Calculated properties

We ran a learned potential on amorphous Al65Sc22La13 oxide and found that its ρ is 3.688 g/cm³, its total atom concentration is 79.905 atoms/nm³ and its mean cation coordination number is 5.058.